DFT results

YZn₃Mn₄O₁₂ (Im3̄) by r2SCAN+U => real part of the dielectric function at 633 nm 6.6, ε″(633 nm) 4.6
IrPd₂Al₂ (Cmmm) by r2SCAN => real part of the dielectric function at 633 nm -2.0, ε″(633 nm) 16